rev-vdW-DF2 gives MoCp2 adsorbed on Si-terminated Mo5Si3(110) an internal C-H bond length of the adsorbate of 1.20 Å.
rev-vdW-DF2 gives CH$_4$* on Al/Co-terminated CoAl(110) precovered with 4.4 AlCl/nm² (surface cell area 0.91 nm²) (remark: the program warned about an electronic state) an internal C-H bond length of the adsorbate of 1.10 Å.